low-density amorphous structure of InGaZnO4 at 4.75 grams per cubic centimetre, In atom (bonded to 6 O at 2.13 to 2.43 Å), defect-free, quenched sample 3 by LAK on r2SCAN geometries (remark: such values missed their lab check, which had only other elements; a learned potential made the glass; the sign means little, as η is near 1) => quadrupole coupling C_Q of ¹¹⁵In 97 MHz
amorphous Al2SiO5, reaction Al-O + H2O → Al-OH + H-O of one molecule with one Al-O bond, at one 1.7 Å bond picked for a low transition state and for a low product, with the attacked Al bonded to 4 O, and the leaving O to 2 Al at an angle of 126° to the bond by PBE0-D3(BJ) on r2SCAN+rVV10 geometries (remark: a learned potential made the glass; the attacked bond doesn't fully break) => computed gap of the cell at Γ (at the transition state) 6.63 eV, computed gap of the cell at Γ (in the product) 6.66 eV
amorphous In-Ga oxide (In:Ga = 1:1), O atom (bonded to 1 In and 2 Ga; 2.88 Å from the defect) at interstitial H (charge +1; as a hydroxyl; nearest metals Ga at 2.4 Å, In at 2.6 Å, Ga at 2.9 Å, In at 3.0 Å and In at 3.2 Å) by r²SCAN (remark: such values missed their lab check; a learned potential made the glass) => quadrupole coupling C_Q of ¹⁷O 5.26 MHz, field-gradient asymmetry η 0.36
SiO2 on the polar faces of GaN, Si atom (bonded to 4 O at 1.59 to 1.83 Å; 3.2 Å from the defect's centre; 3.9 Å into the amorphous SiO2 from the interface at the Ga face (0001) of GaN) at an O vacancy (charge +2; 3.6 Å into the amorphous SiO2 from the interface at the Ga face (0001) of GaN) in a stack by r2SCAN ΔSCF on HSE06 geometries (remark: atoms' shifts narrowly missed their lab check; one small model of the interface; atoms move off their sites; the frozen core made Si's shifts 12% too large in test molecules) => core-level Si 2p binding-energy shift (relative to the mean line inside the amorphous SiO2 without the defect) 2.06 eV
an extra Al atom in amorphous SiBCN with 8% H, charge +1, mean over cells by RPA on r2SCAN's orbitals (remark: not checked against measurements; the glass is a bond-switching model; the guest binds to a flaw of the glass in some cells; a lower path may be missing; from 1 of 3 cells) => change from r2SCAN in the barrier to migrate 10 Å from its lowest site -0.25 eV
CCN adspecies on the Si termination of C54 TiSi2(111) by optB88-vdW//rev-vdW-DF2 (remark: the same calculation in rev-vdW-DF2 missed its lab check; the surface itself rearranges) => formation energy (against CH4(g), NH3(g) and H2(g)) 3.32 eV
amorphous HfO2 film surface with an areal OH density of 6.7/nm², reaction C2H5O* + H2O → EtOH + OH* at a full inhibitor layer of ethanol (bound by EtOH + OH* → C2H5O* + H2O; 5.9 per nm²), 1.19 nm² cell, gas at 10 Pa by transition-state theory on rev-vdW-DF2//r2SCAN+rVV10 (remark: r2SCAN+rVV10 missed its lab check on layers' densities and losses; one patch of a glass that a learned potential made; the reference surface relaxed to a lower form) => log10 of the net rate per site in s⁻¹, ignoring competing reactions (150 °C) 3.9, log10 of the net rate per site in s⁻¹, ignoring competing reactions (250 °C) 3.5, log10 of the net rate per site in s⁻¹, ignoring competing reactions (350 °C) 3.1, log10 of the net rate per site in s⁻¹, ignoring competing reactions (450 °C) 2.9
α-Ga2O3 (space group No. 167), arsenic at the gallium position by r2SCAN with HSE06 band edges => zero phonon line (hole capture at charge 0) 3.14 eV, relaxation energy (hole capture at charge 0) 1.12 eV, mean phonon energy (hole capture at charge 0) 65 meV, lower bound on the Huang Rhys factor (hole capture at charge 0) 17.2, classical barrier to nonradiative capture (hole capture at charge 0) 0.90 eV, emission width at 300 K (hole capture at charge 0) 0.69 eV
the gas-phase dissociative electron attachment e⁻ + TiOI2 → TiOI⁻ + I by ωB97M-V//ωB97X-D3(BJ) (remark: not checked against measurements; unsure, as CCSD(T) disagrees) => thermochemical threshold energy at 0 K 1.19 eV
surface reaction CH2CHCH_ads → CHCHCH_ads + H_ads on NiSi(111), Ni/Si termination by harmonic transition-state theory on r2SCAN+rVV10//rev-vdW-DF2 (remark: the same calculation in rev-vdW-DF2 missed its lab check on barriers) => log10 of the forward rate constant in s⁻¹ (200 °C) 5.2, log10 of the forward rate constant in s⁻¹ (300 °C) 6.6, log10 of the forward rate constant in s⁻¹ (400 °C) 7.6, log10 of the backward rate constant in s⁻¹ (300 °C, per site at unit coverages) 2.5
hydrogenated amorphous silicon carbon nitride (SiCN:H) with 21 at.% H (model composition Si46N32C26H28), one NO molecule, at one cell's bottleneck, in a ring of 9 Si, 4 C and 5 N atoms, centred 1.43 Å from the nearest atom of the undisturbed glass, closest contact N to H 1.84 Å, at the transition state by r2SCAN+rVV10 (remark: the glass is a bond-switching model; the search can miss sites where the gas takes an electron or reacts; for the intact gas, which may also react with the glass) => harmonic wavenumber of the guest with the glass held still (highest mode) 1920 cm-1, harmonic wavenumber of the guest with the glass held still (2nd highest mode) 340 cm-1, harmonic wavenumber of the guest with the glass held still (3rd highest mode) 300 cm-1, harmonic wavenumber of the guest with the glass held still (4th highest mode) 250 cm-1, harmonic wavenumber of the guest with the glass held still (5th highest mode) 200 cm-1
the reaction CH2C* → CHC* + H* on Si-terminated ZrSi2(021) (axes c < a < b) by r2SCAN+rVV10//rev-vdW-DF2 (remark: the same calculation in rev-vdW-DF2 missed its lab check) => activation barrier from the adsorbed reactant 0.94 eV
Zn/1H-MoS2 free-standing monolayer with one S2 double vacancy, both S atoms of a column removed (one Zn atom) by r2SCAN+rVV10 (remark: not checked against measurements; assumes that the spin changes freely) => barrier to pass through the sheet from where it lands 2.83 eV
the gas-phase reaction TiCl3(NEtMe) → TiCl3(NHMe) + C2H4 by transition-state theory on PBE0-D3(BJ) (remark: not checked against measurements) => log10 of the high-pressure rate constant in s⁻¹ (200 °C) -18.9, log10 of the high-pressure rate constant in s⁻¹ (300 °C) -13.2, log10 of the high-pressure rate constant in s⁻¹ (400 °C) -9.1
the Σ5 (310)[001] symmetric tilt grain boundary in fluorite NiSi2 by LAK + Landauer transport (remark: the same calculation in r2SCAN missed its lab check on pure metals' clean boundaries) => specific resistance 4.40 fΩ m², mean electron reflection probability 69.0 %, Landauer conductance per area 0.1570 ×10¹⁵ S/m²
aqueous [RuF(OH)2(H2O)3]⁺ ion, octahedral, triplet by B3LYP-D4/C-PCM with no outer waters => bond length from Ru to F 1.884 Å, bond length from Ru to hydroxide 1.898 Å, shortest bond length from Ru to water 2.094 Å, longest bond length from Ru to water 2.120 Å
GaN (wurtzite), Yb content 16.7% of cation sites, stress-free, one quasi-random Ga40Yb8N48 cell by r²SCAN (remark: not checked against measurements) => longitudinal sound speed along c at open circuit 6.65 km/s
ZnO (wurtzite), Mg content 16.7% of cation sites, (0001) film at +1% biaxial strain, one quasi-random Zn40Mg8O48 cell, uniform polarization reversal through the layered hexagonal structure by HSE06 on r2SCAN+rVV10 geometries (remark: not checked against measurements) => switching barrier 210.1 meV per formula unit
Si–N bond cleavage by H3PO4 together with H3O⁺ in the silicon nitride cluster model Si(OH)3-NHSiH3 in aqueous solution, 3 further explicit waters, etchant at 1 mol/L, its parts already together, associative path by LC-ωPBE-D3(BJ)/SMD//B3LYP-D4 (remark: this method missed its lab check; the change with temperature is unreliable; ωB97M-V's Si-N barriers are far below those from measured etch rates) => log10 of the Eyring rate per bond in s⁻¹ (80 °C, 1 mol/L of preassociated etchant) 6.6, log10 of the Eyring rate per bond in s⁻¹ (160 °C, 1 mol/L of preassociated etchant) 5.8
gaseous Rh(PF3), name: (trifluorophosphine)rhodium by PBE0-D3(BJ)//ωB97X-D3(BJ) (remark: not checked against measurements) => vertical ionization energy 8.07 eV, adiabatic ionization energy 7.72 eV, vertical electron affinity 1.00 eV, adiabatic electron affinity 1.28 eV, anion vertical detachment energy 1.60 eV
indium zinc oxide (amorphous, 1 In per 5 Zn), Zn atom (neighbours O at 1.95, 1.97 and 2.15 Å; H at 1.61 Å; nearest metal Zn at 2.68 Å; 1.61 Å from the defect) at interstitial H (charge -1; as H on metal; nearest metals Zn at 1.6 Å, Zn at 1.7 Å, Zn at 2.7 Å, Zn at 2.8 Å and In at 2.8 Å) by HSE06 on r2SCAN geometries (remark: such values missed their lab check; a learned potential made the glass; usually not the lowest form at this charge) => quadrupole coupling C_Q of ⁶⁷Zn -28.8 MHz, field-gradient asymmetry η 0.63
amorphous InGaZnO_x (In/Ga/Zn molar ratio 5/1/6), Zn atom (bonded to 4 O and 1 H; to 5 O without the defect; 1.68 Å from the defect) at an O vacancy holding one H (charge -1; as H on metal; the missing O was bonded to 2 In and 2 Zn; nearest metals In at 1.6 Å, In at 1.9 Å, In at 2.5 Å, Zn at 2.5 Å and Zn at 2.8 Å) by LAK on r2SCAN geometries (remark: such values missed their lab check; a learned potential made the glass; it may ionize in a larger cell; metals trap two of the electrons, and in HSE06 such forms are almost never as stable as charge +1; includes a lasting rearrangement of the glass) => quadrupole coupling C_Q of ⁶⁷Zn 12.5 MHz
clean AlN(10-10), band of the N-H stretch of NH bonded to three Al (one mode per cell) at the reacting site after the step N2H4(g) → N2H3* + H* (at two bonded surface atoms (bare Al and bare N)), 1.2 nm² cell by r2SCAN+rVV10 (remark: the product may have lower forms) => harmonic wavenumber 3411 cm-1, anharmonic wavenumber (Morse estimate) 3252 cm-1, harmonic wavenumber with D in place of H 2490 cm-1
cubic Cu (space group No. 225), atomic oxygen adsorbed on the (100) surface, unreconstructed, with the step along [011], on the vicinal (9 -1 1) surface with terraces 11.4 Å wide, one O per 7.6 Å of step, with O at the step, bonded to 2 Cu of the step's edge and 1 Cu of the step's foot by PBEsol => height above the unrelaxed step edge 0.30 Å, offset from the unrelaxed step edge towards the lower terrace 1.14 Å, shortest O-Cu distance 1.84 Å
bare α-quartz SiO2(0001), closed by siloxane bridges, etch step (*O)4Si + HF(g) → (*O)3SiF + *OH (HF breaking the Si-O back bond), 1.44 nm² cell by RPBE//r2SCAN+rVV10 (remark: not checked against measurements) => adsorption energy before reaction (negative if bound) -0.04 eV, reaction energy (from the separated reactants to the product) 1.61 eV
monoclinic ZrO2 (space group No. 14), platinum at the zirconium position, charge 0 by r²SCAN (remark: such values missed their lab check, which had only other elements) => initial-state Zr 3d binding-energy shift from the perfect crystal (one atom 3.2 Å from the defect's centre) 0.05 eV, initial-state Zr 3d binding-energy shift from the perfect crystal (mean over 2 atoms 3.4 Å from the defect's centre, the lower in value of 2 sorts there) 0.03 eV, initial-state Zr 3d binding-energy shift from the perfect crystal (one atom 3.4 Å from the defect's centre, the higher in value of 2 sorts there) 0.10 eV, initial-state Zr 3d binding-energy shift from the perfect crystal (one atom 3.6 Å from the defect's centre) -0.10 eV, initial-state Zr 3d binding-energy shift from the perfect crystal (one atom 3.7 Å from the defect's centre) -0.21 eV, initial-state Zr 3d binding-energy shift from the perfect crystal (one atom 3.8 Å from the defect's centre) -0.21 eV
Pca2₁ HfO2 with 6.25% Sc on cation sites, compensated by vacancies on 1.56% of O sites, (111) film at -2% biaxial strain, one quasi-random Hf30Sc2O63 cell by PBEsol (remark: not checked against measurements) => mean static permittivity (at fixed strain) 21.0, static permittivity normal to the film (at fixed strain) 22.1, mean optical permittivity 5.11, static permittivity along the long axis a (at fixed strain) 18.8, static permittivity along b (at fixed strain) 22.4, static permittivity along the polar axis c (at fixed strain) 21.8
a free-standing (0001) film of 8 cation layers cut from α (corundum, R-3c) Al2O3, indexed on a 4.8 × 4.8 × 13.0 Å cell, with 2 HF taken up on each face per 20 Å² cell by LDA on r2SCAN+rVV10 geometries (remark: not checked against measurements; sensitive to the arrangement of H) => magnitude of the difference between its faces' vacuum levels 1.51 eV
gaseous TeH(vinyl), name: hydrido(vinyl)tellurium by binary-encounter-Bethe (BEB) theory on Hartree-Fock orbitals with an ωB97M-V threshold (remark: not checked against measurements) => electron-impact ionization rate coefficient (Maxwellian electrons, kT = 2 eV) 7e-16 m³/s, electron-impact ionization rate coefficient (Maxwellian electrons, kT = 3 eV) 4.2e-15 m³/s, electron-impact ionization rate coefficient (Maxwellian electrons, kT = 5 eV) 2.1e-14 m³/s, electron-impact ionization rate coefficient (Maxwellian electrons, kT = 10 eV) 9e-14 m³/s
gaseous GaMe2(NH2), name: amidodimethylgallium by ωB97M-V//ωB97X-D3(BJ) => vertical ionization energy 9.32 eV
adsorbed CHCO on Ru(10-11) by rev-vdW-DF2 (remark: this method missed its lab check) => formation energy (against CH4(g), H2O(g) and H2(g)) 1.72 eV
Si(100)-(2×1) with one Si–NH2 and one Si–H per dimer and all Si–NH2 sites along the same edge of the row, inhibitor layer of butanethiol (bound by BuSH + NH2* → C4H9S* + NH3), 1.18 nm² cell, 0.8 molecules per nm² by r2SCAN+rVV10 (remark: this layer may not form) => fraction of the surface covered by the molecules' van der Waals spheres 0.26, diameter of the widest opening 8.3 Å, mean height of the molecules' top atoms above the surface 3.6 Å